formula; space group; functional; remark; E_form [eV atom⁻¹]
MgHgTe2; Fd-3m; DFT-PBEsol; -; -0.4
Al₂Sc₃BN₆; C2/m; DFT-PBE; doubtful: it includes the strain energy of another functional's geometry; -1.2